DFT results

Task: estimate the r2SCAN+U result for SrZnNi(PO$_{4}$)$_{2}$ (space group P$\bar{1}$, triclinic) (at T = 600 K).
Answer: κ$_{L}$ along a in a single 100 nm grain 1.6 W/m·K, lattice thermal conductivity along the b axis within a single 100 nm grain 1.3 W/m·K and lattice thermal conductivity along the c axis within a single 100 nm grain 1.3 W/m·K

Task: estimate the r2SCAN+U result for CaCoF$_{6}$ (space group R$\bar{3}$, rhombohedral) (at T = 300 K).
Answer: κ$_{L}$ along a in a single 100 nm grain 1.3 W/m·K, lattice thermal conductivity along the b axis within a single 100 nm grain 1.3 W/m·K and lattice thermal conductivity along the c axis within a single 100 nm grain 1.9 W/m·K

Task: estimate the r2SCAN result for Al$_{2}$(SeO$_{4}$)$_{3}$ (space group R$\bar{3}$, rhombohedral) (at T = 600 K).
Answer: κ$_{L}$ along a in a single 100 nm grain 1.6 W/m·K, lattice thermal conductivity along the b axis within a single 100 nm grain 1.6 W/m·K and lattice thermal conductivity along the c axis within a single 100 nm grain 1.3 W/m·K

Task: estimate the r2SCAN+rVV10 result for AgMg$_{2}$AlTe$_{4}$ (space group I$\bar{4}$2m, tetragonal) (at T = 300 K).
Answer: κ$_{L}$ along a in a single 100 nm grain 1.5 W/m·K, lattice thermal conductivity along the b axis within a single 100 nm grain 1.5 W/m·K and lattice thermal conductivity along the c axis within a single 100 nm grain 1.4 W/m·K